DFT results

orthorhombic Pd5Cu3 (#65), Cu-site Li (LiCu) (next to 2 Cu and 10 Pd), site fraction 1/12
functional: HSE06
DOS within ~0.4 eV of EF: 0.503 states/eV per atom